Computed values

GGA-PBEsol run on monoclinic Al5Te6 (space group C2/m) finished: average distance from the Al site to its 6 nearest neighbors = 2.848 Å